Simulation summary

1T-hafnium(IV) selenide, atomically thin sheet, 2L / PBE+D3(BJ) / cleavage energy: 0.45 J/m2